First-principles data

crystal, case, theory, remark, thermochemical threshold at 0 K [eV]
gas-phase dissociative electron attachment e⁻ + SiMe3(StBu) → SiMe3⁻ + StBu, -, B2GP-PLYP-D3(BJ)//ωB97X-D3(BJ), not checked against measurements, 3.03
gas-phase dissociative ionization e⁻ + BCl2(NEtMe) → BCl2 + NEtMe⁺ (rearranged) + 2 e⁻, -, CCSD(T)//ωB97X-D3(BJ), not checked against measurements, 10.61
the gas-phase ion-pair formation e⁻ + Ru(CO)3(thf) → Ru(CO)2(thf)⁻ + CO⁺ + e⁻, thf: tetrahydrofuran, ωB97M-V//ωB97X-D3(BJ), not checked against measurements, 15.25
AlH3-loss channel in gas-phase electron ionization of (AlH3)2 yielding AlH3⁺ and 2 electrons, -, CCSD(T)//ωB97X-D3(BJ), not checked against measurements, 11.91
the gas-phase dissociative ionization e⁻ + BHI → BH + I⁺ + 2 e⁻, -, r²SCAN-D4//ωB97X-D3(BJ), not checked against measurements, 13.75
gas-phase dissociative ionization e⁻ + Sc(SiMe3)Cl2 → Sc(SiMe3)Cl + Cl⁺ + 2 e⁻, -, ωB97M-V//ωB97X-D3(BJ), not checked against measurements, 18.16
the gas-phase dissociative ionization e⁻ + RuCl(CO)4 → RuCl(CO)3 + CO⁺ + 2 e⁻, -, PBE0-D3(BJ)//ωB97X-D3(BJ), not checked against measurements, 15.12
the gas-phase dissociative ionization e⁻ + BMe(PH3) → B(PH3) + CH3⁺ + 2 e⁻, -, CCSD(T)//ωB97X-D3(BJ), not checked against measurements; a ground state's spin is unsure, 13.32
gas-phase ion-pair formation e⁻ + AlMe3(C2H4) → AlMe2(C2H4)⁺ + CH3⁻ + e⁻, -, CCSD(T)//ωB97X-D3(BJ), not checked against measurements, 8.92
gas-phase dissociative electron attachment e⁻ + MoCl(OMe) → MoCl + OCH3⁻, -, CCSD(T)//ωB97X-D3(BJ), not checked against measurements, 2.12
gas-phase dissociative electron attachment e⁻ + Ni(CO)2(NMe3) → Ni(CO)2⁻ + NMe3, -, B2GP-PLYP-D3(BJ)//ωB97X-D3(BJ), not checked against measurements; the double hybrid and the other functionals disagree; spin-contaminated, 2.69
gas-phase dissociative electron attachment e⁻ + Me2C=CH2 → CH3CCH2 + CH3⁻, parent molecule: isobutene, ωB97M-V//ωB97X-D3(BJ), not checked against measurements, 4.18
reaction W(CO)5(OH2)(g) + e⁻ → W(CO)5⁻(g) + H2O(g), -, ωB97M-V//ωB97X-D3(BJ), not checked against measurements, -1.18
"dissociative electron ionisation of isolated GaCl2(NH3) (products: GaCl2, NH3⁺, 2 e⁻)", -, r²SCAN-D4//ωB97X-D3(BJ), not checked against measurements, 10.90
dissociative ionization of gaseous BeBr by electron impact to form Be⁺ + Br + 2 e⁻, -, ωB97M-V//ωB97X-D3(BJ), not checked against measurements, 12.05
gas-phase dissociative ionization e⁻ + In(MeCp)Me2 → InMe2 + MeCp⁺ + 2 e⁻, -, B2GP-PLYP-D3(BJ)//ωB97X-D3(BJ), not checked against measurements; a ground state's spin is unsure, 10.50
the gas-phase dissociative ionization e⁻ + BH(PH3) → B(PH3) + H⁺ + 2 e⁻, -, r²SCAN-D4//ωB97X-D3(BJ), not checked against measurements; a ground state's spin is unsure, 17.75
gas-phase dissociative ionization e⁻ + EtPO3H2 → PO(OH)2 + C2H5⁺ + 2 e⁻, parent molecule: ethylphosphonic acid, PBE0-D3(BJ)//ωB97X-D3(BJ), not checked against measurements, 11.89
gas-phase dissociative ionization e⁻ + CuEt → Cu + C2H5⁺ + 2 e⁻, -, PBE0-D3(BJ)//ωB97X-D3(BJ), not checked against measurements, 10.22
the gas-phase dissociative electron attachment e⁻ + MoF5(NHMe) → MoF4(NHMe) + F⁻, -, r²SCAN-D4//ωB97X-D3(BJ), not checked against measurements, 0.43
the gas-phase dissociative ionization e⁻ + Ru(dmbd)(CO)2 → Ru(dmbd)(CO) + CO⁺ + 2 e⁻, "dmbd: 2,3-dimethylbutadiene", PBE0-D3(BJ)//ωB97X-D3(BJ), not checked against measurements, 15.96
gas-phase ion-pair formation e⁻ + GaBr3(SMe2) → GaBr3⁻ + Me2S⁺ + e⁻, -, r²SCAN-D4//ωB97X-D3(BJ), not checked against measurements, 7.40
the gas-phase dissociative ionization e⁻ + CFClBr → CClBr + F⁺ + 2 e⁻, -, CCSD(T)//ωB97X-D3(BJ), not checked against measurements, 21.42
gas-phase dissociative electron attachment e⁻ + B(NMe2)2 → B(NMe2) + NMe2⁻, -, CCSD(T)//ωB97X-D3(BJ), not checked against measurements, 2.71
dissociative ionization of gaseous NbBr by electron impact to form Nb⁺ + Br + 2 e⁻, -, PBE0-D3(BJ)//ωB97X-D3(BJ), "not checked against measurements; includes a large, rough spin-orbit shift; an atom's spin-orbit lowering may be too small", 10.73
gas-phase dissociative electron attachment e⁻ + VO(OMe) → VO + OCH3⁻, -, CCSD(T)//ωB97X-D3(BJ), not checked against measurements; some of this molecule's thresholds have a large triples correction, 2.56
gas-phase dissociative electron attachment e⁻ + GaMe2I → GaMeI⁻ + CH3, -, B2GP-PLYP-D3(BJ)//ωB97X-D3(BJ), not checked against measurements, 1.05
gas-phase ion-pair formation e⁻ + InMe3(NCMe) → InMe3⁻ + MeCN⁺ + e⁻, NCMe: acetonitrile, B2GP-PLYP-D3(BJ)//ωB97X-D3(BJ), not checked against measurements, 12.35
gas-phase dissociative ionization e⁻ + ScCl3(SMe2) → ScCl2(SMe2) + Cl⁺ + 2 e⁻, -, PBE0-D3(BJ)//ωB97X-D3(BJ), not checked against measurements, 18.26
gas-phase dipolar dissociation e⁻ + BCl2(AsH3) → BCl2⁻ + AsH3⁺ + e⁻, -, CCSD(T)//ωB97X-D3(BJ), not checked against measurements, 8.63
the gas-phase ion-pair formation e⁻ + Si(CF3)3 → Si(CF3)2⁺ (rearranged) + CF3⁻ + e⁻, -, PBE0-D3(BJ)//ωB97X-D3(BJ), not checked against measurements, 8.51
gas-phase ion-pair formation e⁻ + AsH(OMe) → As(OMe)⁺ + H⁻ + e⁻, -, ωB97M-V//ωB97X-D3(BJ), not checked against measurements, 10.03